P6/mmm AlB2(10-11) on F-43m InP(110) by r2SCAN+rVV10 -> shortest distance across 1.93 Å, interface dipole -0.0276 eV
Pnnm PtGe2(110)/Pnma LaInO3(001) stack by r2SCAN+rVV10 -> shortest distance across 1.85 Å, interface dipole 0.531 eV
P4/nmm Ta2Se(001)/P63mc ZnO(10-10) stack by r2SCAN+rVV10 -> shortest distance across 3.08 Å, interface dipole -0.883 eV
Pm-3m LaPd3(100)/P21/c Ag2SiS3(001) stack by r2SCAN+rVV10 -> shortest distance across 2.38 Å, interface dipole 0.236 eV
Im-3m V(100)/Pnma NdRhO3(001) stack by r2SCAN+rVV10 -> shortest distance across 2.05 Å, interface dipole -0.647 eV
I4/mmm Pt2Si(100)/P-3m1 BaMg2P2(0001) stack by r2SCAN+rVV10 -> shortest distance across 2.50 Å, interface dipole 2.36 eV
Fm-3m Au(111) on P63/mmc GaSe(0001) by r2SCAN+rVV10 -> shortest distance across 3.17 Å, interface dipole 0.938 eV
P-3m1 Ta2C(0001)/P-3m1 CaMg2N2(0001) stack by r2SCAN+rVV10 -> shortest distance across 2.98 Å, interface dipole 1.93 eV
R3m GeTe(11-20)/Fd-3m C(100) stack, coincidence cell 3 by r2SCAN+rVV10 -> shortest distance across 2.02 Å
Pnma Cr3C(010)/F-43m AlAs(110) stack by r2SCAN+rVV10 -> shortest distance across 2.29 Å, interface dipole 0.314 eV
Fm-3m Au(111) on R-3 ZnPdF6(0001) by r2SCAN+rVV10 -> shortest distance across 2.63 Å, interface dipole -3.06 eV
P-3m1 Sc2C(01-11)/C2/c SrSiO3(10-1) stack by r2SCAN+rVV10 -> shortest distance across 2.06 Å, interface dipole 1.03 eV
Fm-3m Cu(110)/Fd-3m Gd2Ti2O7(110) stack, coincidence cell 2 by r2SCAN+rVV10 -> shortest distance across 1.94 Å, interface dipole 1.36 eV
Pm-3m TmTl(110)/R-3m SnSb2Te4(0001) stack by r2SCAN+rVV10 -> shortest distance across 2.94 Å, interface dipole -0.476 eV
Cmcm NbB(001)/C2/m BiSe2(10-1) stack by r2SCAN+rVV10 -> shortest distance across 2.01 Å, interface dipole -1.43 eV
P63/mmc Re(10-10)/P-3m1 Sm2O2S(01-11) stack by r2SCAN+rVV10 -> shortest distance across 2.03 Å, interface dipole 1.75 eV
R-3m PtCoO2(01-12) on I-42d CdSnP2(100) by r2SCAN+rVV10 -> shortest distance across 2.19 Å, interface dipole 0.434 eV
Imm2 Cu2SnTe3(010) on I4/m Ba2CaWO6(001), fit 2 by r2SCAN+rVV10 -> shortest distance across 1.93 Å, interface dipole 2.45 eV
Im-3m Cr(111)/P-3m1 CaZn2P2(0001) stack by r2SCAN+rVV10 -> shortest distance across 2.52 Å, interface dipole -0.156 eV
P63/mcm Zr5Ge3(10-10) on F-43m ScPtSb(110) by r2SCAN+rVV10 -> shortest distance across 2.74 Å, interface dipole -0.221 eV
Fm-3m Th(111)/4H SiC(0001)B stack, coincidence cell 2 by r2SCAN+rVV10 -> shortest distance across 2.49 Å, interface dipole -1.94 eV
Fm-3m ZrO2(110)/Fd-3m C(110) stack by r2SCAN+rVV10 -> shortest distance across 1.47 Å
P63/mmc Hf(10-10)/I222 Ag2BaSnS4(010) stack by r2SCAN+rVV10 -> shortest distance across 2.43 Å, interface dipole -0.672 eV
Fm-3m Pt(110)/Cmc21 Bi2SiO5(110) stack by r2SCAN+rVV10 -> shortest distance across 2.12 Å, interface dipole 1.53 eV
Im-3m Fe(111)/Fm-3m K2PdCl6(111) stack by r2SCAN+rVV10 -> shortest distance across 2.28 Å, interface dipole -2.17 eV
Pnma PtSi(100)/P3121 GeO2(10-10) stack by r2SCAN+rVV10 -> shortest distance across 1.61 Å
Fm-3m Cu(111) on Fm-3m HgF2(111) by r2SCAN+rVV10 -> shortest distance across 2.05 Å, interface dipole -1.39 eV
P63/mmc NiSb(0001) on P63/mmc TlInS2(0001) by r2SCAN+rVV10 -> shortest distance across 2.24 Å, interface dipole 1.29 eV
Fm-3m NiSi2(110)/Pn-3m SiC2N4(110) stack by r2SCAN+rVV10 -> shortest distance across 1.87 Å, interface dipole 0.375 eV
Fm-3m Al(111) on Pnma Cd2GeAs4(100) by r2SCAN+rVV10 -> shortest distance across 2.58 Å, interface dipole -0.692 eV
R-3m NaTlO2(10-14) on P3221 SiO2(01-11) by r2SCAN+rVV10 -> shortest distance across 1.60 Å
P63/mmc C(0001)/P-3m1 Ge2Sb2Te5(0001) stack by r2SCAN+rVV10 -> shortest distance across 3.80 Å, interface dipole -0.336 eV